1. cyclo[CH2CH2CH2CH2CH2CH2CHCH] adsorbed on Al-terminated θ-CuAl2(001): rev-vdW-DF2 zero-point energy change on adsorption -0.01 eV, net Bader charge on the adsorbate -1.33 e, work function change on adsorption (one adsorbate per 1.46 nm²) -0.11 eV, highest harmonic wavenumber of the adsorbate 2968 cm-1